{"formula": "V_O near the orthorhombic Hf0.5Zr0.5O2(100)/amorphous Al2O3 interface", "case": "2.1 Å into orthorhombic Hf0.5Zr0.5O2 from interface 2, site bonded to 1 Hf + 2 Zr", "xc": "HSE06", "remark": "one site in one model; a metastable level; this method missed its lab check", "ε(0/-1) above the valence band of orthorhombic-phase Hf0.5Zr0.5O2 [eV]": 5.14, "E_CBM(orthorhombic Hf0.5Zr0.5O2) − ε(0/-1) [eV]": 0.43, "0/-1 CTL referenced to the VBM of amorphous Al2O3 [eV]": 4.62, "E_C − E_t (0/-1, a-Al2O3) [eV]": 0.81, "ε(-1/-2) above the valence band of orthorhombic-phase Hf0.5Zr0.5O2 [eV]": 5.04, "E_CBM(orthorhombic Hf0.5Zr0.5O2) − ε(-1/-2) [eV]": 0.52}
{"formula": "interstitial O near the interface of orthorhombic Hf0.5Zr0.5O2(100) on amorphous SiO2", "case": "0.4 Å into the orthorhombic Hf0.5Zr0.5O2 from interface 1, bonded to 1 Hf + 2 O at charge +2, bonded to 1 Hf + 1 Si + 1 Zr at charge -2", "xc": "HSE06", "remark": "one site in one model; its depth differs with its charge; this method missed its lab check", "ε(+2/+1) above the valence band of orthorhombic-phase Hf0.5Zr0.5O2 [eV]": 1.34, "E_CBM(orthorhombic Hf0.5Zr0.5O2) − ε(+2/+1) [eV]": 4.22, "+2/+1 CTL referenced to the VBM of amorphous SiO2 [eV]": 1.91, "E_C − E_t (+2/+1, a-SiO2) [eV]": 5.56}